Task: estimate the r2SCAN meta-GGA result for PtNi6Au in P4/mmm ((001) in-plane biaxial strain of -2.25%).
Answer: calculated E_gap 0.00 eV

Q: What does r2SCAN meta-GGA give for Mg4Zr4NiPd7 in Cm?
A: The avg. NN distance at the Ni site (11 neighbors) is 2.771 angstrom.

Q: What does DFT-LDA give for FePtAl in P6_3/mmc (remark: doubtful: it includes the strain energy of another functional's geometry)?
A: The E_f is -0.47 eV atom⁻¹.

Task: estimate the HSE06 hybrid DFT result for Ga4Al3InAs6Sb2 in Cm (under uniaxial strain of +2.4% in the [100] direction).
Answer: a-axis length 14.67 angstrom, cell length b 8.218 angstrom, lattice constant c 8.282 angstrom, D_calc 4.778 g/cm³, nearest-neighbor distance averaged over all atoms 2.515 angstrom and min. Sb–1NN distance 2.594 angstrom